{"formula": "Ti₅Ru", "sg": "Cmmm", "case": "ε_[100] = +1%, uniaxial", "xc": "DFT (r2SCAN)", "minimum optical phonon frequency ω_min at the Γ point (imaginary modes negative) [cm^-1]": 116.2}
{"formula": "hexagonal close-packed elemental ruthenium", "case": "ε_[11̄00] = -1%, uniaxial", "xc": "DFT (r2SCAN)", "density of states N(E) averaged over approximately EF ± 0.2 eV [states/eV per atom]": 0.771, "average Fermi velocity [10⁵ m/s]": 6.801, "strain energy Es [meV atom⁻¹]": 2.116, "applied uniaxial stress (σ > 0 for tension) [GPa]": -5.394}